Simulation summary

r²SCAN predicts that Se substituting for Sb (site 1 of 3) in Ga7P2As2Sb3 in Cm (1 in 9) has a lattice constant a of 7.115 Å, a lattice constant b of 4.113 Å, a lattice constant c of 23.56 Å, a mean distance from the doped site to its 4 nearest neighbours of 2.568 Å and a change in volume per atom of -0.343 %.
PBEsol predicts that cadmium at the zinc position (Cd_Zn) in Zn2Pt7Ca3 in C2/m (1-in-6 replacement) has a density of states within about 0.4 eV of the Fermi level of 0.516 states/eV per atom.
EV93 predicts that a (110)-oriented slab of Y2MgCa (approximately 8 Å thick, indexed in the ordered unit cell, with Sr on the outermost Ca sites) has a work function of 2.58 eV.
PBEsol gives Ir2CoMoTi2Si3 in Amm2 a formation energy of -0.83 eV/atom.
TASK predicts that a (100) film of Fe3Ir (about 8 Å thick ({0001} on the underlying hexagonal axes)) (remark: doubtful) has a work function of 4.41 eV.
HSE06 predicts that a (10-10)-oriented SnFe3Hf2 surface in P6_3/mmc (d_slab = 13.1 Å) has a magnetic moment of 1.02 μB/atom.
DSH gives Br substituting for O (site 1 of 4) in Sr4Ti3O10 in I4/mmm (10% Br) a theoretical gap between filled and empty levels of 4.057 eV, a net spin moment of the cell of 1 μB and a largest spin moment on one atom of 0.745 μB.
PET-OMAD-S (machine-learned potential) gives Ru5Ti4Si in P4/mmm a volume of 13.7 Å³/atom.
LDA predicts that Ga3TeSeS in Cm has a theoretical band gap of 0.70 eV.
r²SCAN+rVV10 predicts that SbFeO2F2 in C2/c has a largest spin moment on one atom of 4.075 μB.
HSE12s+SOC gives a (010)-oriented SnGaAu3 surface in P2_1/m (d_slab = 6.3 Å) a work function of 4.56 eV.
HSE06 gives ordered CaAs0.25P1.75 in Cm a theoretical band gap of 0.00 eV.